Simulation summary

orthorhombic intermetallic TaRu3RhAl3 (Amm2) | DFT (PBEsol) | volume: 13.8 Å^3/atom